Computed values

Compound & Symmetry & Functional & Result \\
\hline
LaYIr$_{2}$Ge$_{4}$ & Immm & DFT (r2SCAN) & R(450 nm) 45 %; R(550 nm) 41 %; R(633 nm) 42 %; R(650 nm) 43 % \\
CrRu$_{2}$Ir$_{5}$ & Fmm2 & DFT (r2SCAN) & N_3d(E$_{F}$) of Cr in states/(eV·Cr atom) 1.08; N_4d(E$_{F}$) of Ru in states/(eV·Ru atom) 1.08; N_5d(E$_{F}$) of Ir in states/(eV·Ir atom) 0.77 \\
Cr$_{4}$Mn$_{5}$Al & P4/mmm & DFT (r2SCAN) & mean Cr Bader volume 13.7 Å3; mean Mn Bader volume 14.7 Å3; mean Al Bader volume 13.5 Å3 \\
C$_{16}$H$_{34}$N$_{6}$O$_{4}$S$_{2}$ & P$\bar{1}$ & r²SCAN+SOC & energy separation of the spin-split valence bands 0.00 meV; linear spin-splitting coefficient for holes 0.00 eV Å; energy separation of the spin-split conduction bands 0.00 meV; SOC-induced spin-splitting parameter α (conduction band) 0.00 eV Å \\
RbInUBr$_{6}$ & P$\bar{3}$1c & r²SCAN+U & magnitude of e²qQ/h at the In site 29.9 MHz; highest pure quadrupole resonance frequency of indium 4.98 MHz; electric field gradient V$_{zz}$ at Br 8.47 ×10²¹ V/m²; Br quadrupolar asymmetry parameter η$_{Q}$ 0.89; magnitude of e²qQ/h at the Br site 63.2 MHz; highest pure quadrupole resonance frequency of bromine 35.6 MHz \\
EuGeF$_{6}$ & Fm$\bar{3}$m & DFT (r2SCAN) & m(Eu) 6.75 μB \\
RbMgSnTe3 & P21/m & r²SCAN+rVV10 & plasma frequency ω$_{p}$ 1.88 eV; root mean square (RMS) electron velocity on the Fermi surface 3.87 ×10⁵ m/s; ρ$_{0}$ × λ 54.6 ×10⁻¹⁶ Ω m²; ω$_{p}$,min 0.41 eV; largest intraband plasma frequency 3.10 eV; ρ × λ (best axis) 20.0 ×10⁻¹⁶ Ω m² \\
Ba4FeIr2O10 & Cmc21 & r²SCAN+U & formation enthalpy -2.2 eV atom⁻¹ \\
Hf$_{2}$ZrAu$_{4}$Sn$_{4}$ & I$\bar{4}$2m & DFT (r2SCAN) & B/G 2.45; v$_{l}$ 3.90 km/s; transverse speed of sound 2.00 km/s; mean sound velocity v$_{m}$ 2.25 km/s; T$_{Debye}$ 231 K; minimum lattice contribution to the thermal conductivity 0.53 W m⁻¹ K⁻¹ \\
CrTa$_{2}$SeS$_{5}$ & Cm & r²SCAN+rVV10 & elastic modulus c$_{11}$ 162 GPa; elastic modulus c$_{12}$ 54.3 GPa; elastic modulus c$_{13}$ 10.8 GPa; elastic modulus c$_{22}$ 164 GPa; elastic modulus c$_{23}$ 9.1 GPa; elastic modulus c$_{33}$ 43.2 GPa \\
Rh$_{4}$ZnAl$_{5}$ & P4/mmm & DFT (r2SCAN) & unscreened plasma energy of the conduction electrons 4.37 eV; lowest bare plasma energy over all polarisations 4.31 eV; position of the lowest plasmon resonance 19.41 eV; −ε′/ε″ (633 nm) 0.16; solar absorptance at zero transmittance 41 %; light transmittance τ$_{v}$ of a 10 nm layer 27 % \\
BaPt$_{2}$In & P6$_{3}$/mmc & DFT (r2SCAN) & occupation n_5p per In atom 2.3; indium 5p band centre (filled states only, Fermi level at zero) -3.12 eV \\
Cr$_{2}$P$_{3}$TeO$_{12}$ & Cc & hybrid DFT (HSE06) & calculated E$_{g}$^dir 2.31 eV; calculated E$_{g}$^SOC 1.87 eV \\
SrGdCuTe$_{2}$S & Cmcm & r²SCAN+rVV10 & calculated VBM–CBM gap 0.8 eV \\
SnTe$_{3}$ & Cmcm & r²SCAN+rVV10 & mean Sn Bader volume 24.6 Å3; mean Te Bader volume 34.4 Å3 \\
Ca$_{2}$CdO$_{2}$Cl$_{2}$ & C2/m & DFT (r2SCAN) & r2SCAN gap without SOC 3.96 eV \\